Simulation summary

With DFT (PBE), we obtain for Ge2SiTe8Zr in C2/m, No. 12 (remark: doubtful: it includes the strain energy of another functional's geometry) a formation energy from the elements of -0.07 eV atom⁻¹.
Calculations on Gd3CoNi in C2/m with PBE+U yield a formation energy from the elements of -0.22 eV atom⁻¹.
Calculations on MoReTe8W2 in Pm, No. 6 with DFT (LDA) (remark: doubtful: it includes the strain energy of another functional's geometry) yield a formation energy from the elements of -0.13 eV atom⁻¹.
Calculations on rh-In2O3 with DFT (LDA) yield a formation energy from the elements of -1.91 eV atom⁻¹. When it is measured, the formation enthalpy is -925.92 kJ/mol (α, 298 K).